α-cristobalite SiO2(101) with 4.9 single silanols per nm², C atom (in C6H15HfO3; bonded to 2 H, O and C; one of 3 alike) of the adsorbed product of the step O-H* + Hf(OEt)4 → O-Hf(OEt)3* + EtOH, coverage 0.61 per nm²
functional: PBEsol ΔSCF on r²SCAN+rVV10 geometries
remark: its lab check passed, but had no case like this; the product may have lower forms
BE(C 1s) relative to E_vac of the surface prior to adsorption (single-line experimental calibration): 291.72 eV